Simulation summary

Q: What does RPBE ΔSCF on r2SCAN+rVV10 geometries give for a Cl atom (in Cl3Mo; bonded to Mo, and to Ru of the surface; Cl-Mo 2.48 Å, Cl-surface Ru 2.52 Å) of the adsorbed product of the step MoCl4* → MoCl3* + Cl* (earlier: MoCl5 dissociates at its bond to Cl) on clean (0001) surface of ruthenium (areal coverage of 0.99 per square nanometer) (remark: its lab check passed, but had no case like this; the product may have lower forms)?
A: The E_B(Cl 2p3/2) (E_F = 0, calibrated to one experimental line) is 198.43 eV.

Q: What does HSE06 give for Ir2P (Fm-3m, no. 225) (r²SCAN geometry) (remark: the lattice has imaginary phonons at 295 K in one or more functionals)?
A: The G/A (ballistic) across (001) is 0.783 ×10¹⁵ S/m², the G/A (ballistic) across (110) is 0.809 ×10¹⁵ S/m² and the G/A (ballistic) across (111) is 0.828 ×10¹⁵ S/m².

Q: What does PBEsol ΔSCF on r2SCAN+rVV10 geometries give for an N atom (in N2; bonded to N) of reacted N2O (split into N2 (on Ir) and O (on Ir)) on Ir(111) surface with a 1/4 ML (2×2) oxygen overlayer in fcc hollow sites (areal coverage of 0.98 per square nanometer) (remark: other products may be lower)?
A: The E_B(N 1s) (E_F = 0, calibrated to one experimental line) is 398.99 eV.

Task: estimate the HSE06 on r2SCAN geometries result for an O atom (bonded to 1 In, 1 Ga and 1 Zn at 1.83 to 2.12 Å) in non-crystalline In–Ga–Zn oxide with [In]:[Ga]:[Zn] = 4:1:1 (pristine structure from quench run 1) (remark: such values missed their lab check; a learned potential made the glass).
Answer: ¹⁷O quadrupolar coupling constant C_Q 4.83 MHz

Q: What does r2SCAN+rVV10 give for In-doped tetragonal (P42/nmc) ZrO2 with In on 6.25% of cation sites and compensating vacancies on 1.56% of O sites (on a (001) polar-phase template at -2% epitaxial strain, in its own energetically favored orientation, one Zr30In2O63 quasirandom configuration) (remark: not checked against measurements)?
A: The calculated energy band gap (counting any defect levels) is 4.2 eV.

Task: estimate the ωB97M-V//ωB97X-D3(BJ) result for the gas-phase dissociative electron attachment e⁻ + SiF3(OEt) → SiF3⁻ + OEt (remark: not checked against measurements; a structure keeps a stray imaginary mode).
Answer: thermochemical threshold at 0 K 2.84 eV

Task: estimate the HSE06-D3(BJ)//r2SCAN+rVV10 result for the reaction Hf* + 4 F* + 4 HCOOH(g) → Hf vacancy + Hf(HCOO)4(g) + 4 HF(g) at a top Hf atom (originally bonded to 6 F) on HfF4(100) (1.52 nm² cell) (remark: r2SCAN+rVV10 missed its lab check on which materials etch).
Answer: overall reaction energy per atom removed 3.96 eV

Q: What does r2SCAN give for Ge at the Si position in low quartz (SiO2)?
A: The nearest-neighbour distance d_NN of Ge (neighbour: O), charge -2 is 1.83 angstrom and the magnitude of the Ge displacement from its lattice site for defect charge -2 is 0.48 angstrom.